HSE06 ΔSCF gives a Ge atom (bonded to 3 Si at 2.38 to 2.48 Å; 2.2 Å from the defect's centre; 3.2 Å into the Si0.75Ge0.25 from the Si0.75Ge0.25/SiO2 interface at the channel's upper face) at a Si vacancy (charge -1; spin moment 1 μB; 1.7 Å into the Si0.75Ge0.25 from the Si0.75Ge0.25/SiO2 interface at the channel's upper face) in a stack of HfO<sub>2</sub>/SiO<sub>2</sub> dielectric stack on the (001) surface of Si<sub>0.75</sub>Ge<sub>0.25</sub> constrained in plane to the Si lattice constant (remark: atoms' shifts narrowly missed their lab check; one small model of the interface; the alloy is an ordered stand-in; the mean of any spin-split line; atoms move off their sites) a Ge 2p BE shift vs. the same atom without the defect of -1.02 eV. LAK ΔSCF on r2SCAN geometries predicts that an In atom (neighbours O at 2.08, 2.08, 2.09 and 2.41 Å; H at 1.71 Å; nearest metal Zn at 2.84 Å; 1.71 Å from the defect) at an O vacancy with one H 3.3 Å away (charge -1; as H on metal; the missing O was bonded to 2 In and 2 Zn; the metals nearest to the vacant site are In at 1.6 Å, Zn at 1.8 Å, Zn at 2.0 Å, Zn at 2.3 Å and Zn at 3.6 Å) in a-In–Ga–Zn–O with cation ratio In:Ga:Zn = 5:1:6 (remark: not checked against measurements; a learned potential made the glass; it may ionize in a larger cell; metals trap two of the electrons, and in HSE06 such forms are almost never as stable as charge +1; without the cell's charged background, about 0.2 eV higher per unit of positive charge) has an In 3d core-level shift (CLS) from the mean In binding energy in the pristine film of -0.53 eV. PBE0-D3(BJ)/SMD//B3LYP-D4 predicts that the aqueous cleavage of the Si-O bond of SiF3-OZr(OH)3 (a cluster model of a silicate of Zr) by HF2⁻ (3 further explicit waters, etchant at 1 mol/L, associative path) (remark: this method missed its lab check; the change with temperature is unreliable; the metal has fewer neighbors than in many solids, so may react far more easily than its film; the metal may hold too few waters; forms with a further bridge, which can be much lower, were left out) has a log10 k (Eyring, per bond, k in s⁻¹, 80 °C, 1 M etchant) of 5.3. r2SCAN+rVV10 predicts that the reaction Ge-Se + HF → Ge-F + H-Se of one molecule with one Ge-Se bond in a-GeSe (at one 2.4 Å bond picked as typical, with the attacked Ge bonded to 4 Se, and the leaving Se to 2 Ge at an angle of 98° to the bond, before the molecule comes) (remark: a learned potential made the glass) has a Bader charge on the attacked Ge atom of 0.94 e and an atoms-in-molecules (AIM) net charge of the leaving selenium of -0.54 e. r2SCAN meta-GGA gives interstitial Pt in 3C-SiC (space group F-43m) (charge +2) a 3rd shortest Pt–Si interatomic distance of 2.47 Å, a Pt–Si bond-stretching force constant k (3rd closest Si atom) of 6.1 eV/Å², a Pt–C distance (4th nearest C atom) of 2.48 Å and a bond-stretching force constant k between Pt and its 4th closest C atom of 3.1 eV/Å². rev-vdW-DF2 gives the decomposition of SiH<sub>3</sub>CH<sub>3</sub>* to CH<sub>3</sub>* + SiH<sub>3</sub>* on Cp-covered Ni/Si-terminated NiSi(111) at 1.9 Cp/nm² (1.54 nm² cell) (remark: this method missed its lab check on clean surfaces' barriers; an adsorbed state may be short-lived; only an estimate, as no saddle converged) a barrier height from the adsorbed reactant to the transition state of 0.97 eV. HSE06 hybrid DFT predicts that C on Al's site next to Cl on O's site in α-Al2O3 (space group R-3c) (charge +1, spin 1/2, about C1 symmetry, nucleus: Al with 6 O at 1.81 to 2.04 Å, 3.03 Å from the atom with the most spin) (remark: the isotropic part lacks core polarization) has an isotropic ²⁷Al HFCC of 18.7 MHz and an axial part b of the aluminum-27 hyperfine interaction (A∥ = A<sub>iso</sub> + 2b) of 1.76 MHz. r2SCAN ΔSCF on HSE06+D3(BJ) geometries predicts that a Se atom (bonded to 3 W at 2.50 Å; 3.5 Å from the defect's centre; 1.4 Å into the monolayer WSe2 from the other interface) at a Se vacancy (charge -1; spin moment 1 μB; 1.6 Å into the monolayer WSe2 from the interface) in a stack of a-HfO<sub>2</sub>/ML-WSe<sub>2</sub> (remark: atoms' shifts narrowly missed their lab check; one small model of the interface; the mean of any spin-split line) has a Se 3d BE shift vs. the same atom without the defect of -0.49 eV. DD-RSH-CAM predicts that an yttrium substitutional on aluminum (YAl) in rhombohedral lanthanum aluminate has a nearest-neighbor Y-O distance (charge state +1) of 2.10 Å, a magnitude of the Y displacement from its lattice site for defect charge +1 of 0.05 Å, a nearest-neighbor Y-O distance (charge state 0) of 2.11 Å and a magnitude of the Y displacement from its lattice site for defect charge 0 of 0.00 Å. GGA-PBEsol gives gallium phosphide (space group F-43m, No. 216) (in shear on (111) along [11-2], other stresses relaxed) a Cauchy shear stress τ under 1.4% shear deformation of 0.60 GPa, a Cauchy shear stress τ under 3.5% shear deformation of 1.45 GPa, a Cauchy shear stress τ under 7% shear deformation of 2.73 GPa, a Cauchy shear stress τ under 10.5% shear deformation of 3.84 GPa, a Cauchy shear stress τ under 14% shear deformation of 4.77 GPa and a Cauchy shear stress τ under 17.5% shear deformation of 5.53 GPa. rev-vdW-DF2 gives the reaction Al(CH3CH(CH2)CH3)2(Me-amd)* → Al(CH3CH(CH2)CH3)2* + Me-amd* on Al/Cu-terminated θ-CuAl2(101) (Me-amd: N,N'-dimethylacetamidinate) a TS Al···N distance (bond cleavage) of 2.77 Å, an absolute value of the transition-state imaginary frequency, frozen slab of 91 cm^-1, a net Bader charge of the adsorbate at the transition state of -0.46 e and a ZPVE correction to the forward barrier height of -0.04 eV. r2SCAN + defect scattering theory predicts that P on Si's site near Si on Ni's site in nickel disilicide (space group Fm-3m, No. 225) (remark: not checked against measurements; the real crystal may never be dilute in its defects) has a dρ_0/dc (c → 0) of 22.0 μΩ cm per at.%. r2SCAN+rVV10 on rev-vdW-DF2 geometries predicts that an ordered monolayer of the phosphonic acid C11H26NO3P (R-PO(OH)2 → RPO3H* + H*, R = 11-aminoundecyl, H* on a surface anion) on clean anatase TiO<sub>2</sub>(101) surface (remark: not checked against measurements; a small difference, which magnifies errors; at one density or more, protons moved, so the layer isn't quite the equation's product) has a grafting energy per additional molecule between grafting densities of 3.45 and 5.17 nm⁻² (negative = favourable) of -2.6 eV. r2SCAN+rVV10 predicts that a free-standing (100) slab of polar orthorhombic (Pca21) Hf<sub>0.5</sub>Zr<sub>0.5</sub>O<sub>2</sub> with 6 cation layers (polar axis c, Hf and Zr in alternate planes, 1×2 cell, bare, doped with 1 Ca for Hf and 1 O vacancy per 51 Å² cell, dopants in the middle layers) (remark: not checked against measurements; the doped film is only metastable; includes a rearrangement of a face) has an energy of solution per Ca ion, rock-salt CaO taken up, monoclinic HfO<sub>2</sub> given off of 1.307 eV per Ca. HSE06 on r2SCAN geometries gives an O atom (bonded to 1 Ga and 3 Zn at 1.88 to 2.12 Å) in non-crystalline Ga-Zn oxide of metal composition Ga:Zn = 1:1 (defect-free, quenched sample 7) (remark: such values missed their lab check; a learned potential made the glass) a C_Q(¹⁷O) of 1.74 MHz. HSE06 hybrid DFT predicts that an aluminum substitutional on germanium (AlGe) in alpha-quartz germanium dioxide (charge 0, spin 1/2, about C1 symmetry, nucleus: Ge with 4 O at 1.72 to 1.82 Å, 1.82 Å from the atom with the most spin) (remark: HSE06, which gave the structure, may spread the hole too far; the isotropic part lacks core polarization) has an isotropic hyperfine coupling A<sub>iso</sub> of the ⁷³Ge nucleus of 14.5 MHz and a uniaxial part (A∥ − A<sub>iso</sub>)/2 of the Ge-73 hyperfine tensor of 0.37 MHz.